Simulation summary

HSEsol predicts that Zr₂Se₃Te (P3m1, trigonal) (on the lattice of Pt2Se3Te) has a density of states within about 0.2 eV of the Fermi energy of 0.140 states/eV per atom.
HSE06 gives Ge3Si2C (P3m1) (+1% biaxial strain in the (10-10) plane) a density of states within about 0.2 eV of the Fermi energy of 0.040 states/eV per atom, a ΔE vs. the undeformed cell of 2.476 meV atom⁻¹ and an average in-plane normal stress (+ tensile, − compressive) of 2.176 GPa.
MACE-MPA-0 (machine-learned potential) predicts that TaVPd₂Al₂ (P4̄m2, tetragonal) has a stiffness matrix element C44 of 22.54 GPa, a Poisson's ratio νH in the Hill approximation of 0.393, a longitudinal wave velocity of the polycrystalline aggregate of 4.391 km/s, a polycrystalline shear wave velocity of 1.841 km/s and a ΘD (elastic) of 238.0 K.
WC gives LiAlTe₂ (P3m1, trigonal) a highest Gamma-point phonon wavenumber of the calculated cell of 367.4 cm-1.
When MnNi3 (Pm-3m) is measured, the saturation moment per atom is 1.1 μB (Cu3Au(L1_2) type, ordered, extrapolated to 0 K, highest reported value). TPSS predicts that Cu3Au-type MnNi₃ has a net magnetization of 1.27 μB per atom.
Measurements on TaB2 (P6/mmm) find a Debye temperature of 452 K (calorimetric, low-temperature heat capacity). PET-OMat-S (machine-learned potential) predicts that TaB₂ (P6₃/mmc, hexagonal) has a stiffness matrix element C44 of 225.8 GPa, a Poisson's ratio νH in the Hill approximation of 0.199, a longitudinal wave velocity of the polycrystalline aggregate of 6.839 km/s, a polycrystalline shear wave velocity of 4.194 km/s and a ΘD (elastic) of 643.1 K.
r2SCAN gives RbNbO3 (P4mm) (on the lattice of KNbO3) a frequency of the lowest Γ-point optical mode (negative values denote imaginary frequencies) of -114.5 cm-1, an average electronic part of the relative permittivity of 5.258, a long-wavelength index of refraction (isotropic average) of 2.293 and an optical birefringence (extraordinary minus ordinary) of -0.216.
PBEsol gives VCuSe₂ (P6₃mc, hexagonal) (remark: without LO-TO splitting) an ω_max(Γ) of 354 cm-1.
optB88-vdW predicts that CsKH2 (R3m) has an effective mass of electrons of 0.49 mₑ.
PBEsol gives CsNaZn₂Sb₂ (P3̄m1, trigonal) an effective mass of electrons of 0.06 mₑ.
r2SCAN+D4 predicts that Ba2SrGa2 (P-3m1) has a formation energy from the elements of -0.29 eV per atom.
LDA predicts that SrCaAl₂Si₂O₈F₂ (C2, monoclinic) has an effective mass of electrons of 0.45 mₑ.
PBEsol gives Al₂CO (I4̄2d, tetragonal) (-1% uniaxial strain along [100]) (remark: without LO-TO splitting) an ω_max(Γ) of 806 cm-1.
In experiments on BaO (Fm-3m), the band gap is 4.0 eV (rocksalt). GW (G0W0 from r2SCAN) predicts that rock-salt BaO (Fm-3m) has a computed band-gap energy of 3.18 eV.
HSEsol predicts that TaMo₅ (Cmmm, orthorhombic) (at 15 GPa) has a density of states within about 0.2 eV of the Fermi energy of 0.408 states/eV per atom.
vdW-DF2 gives zincblende GaSb (F4̄3m, cubic) (+4.5% shear strain between [110] and [001]) a frequency of the lowest Γ-point optical mode (negative values denote imaginary frequencies) of 179.6 cm-1.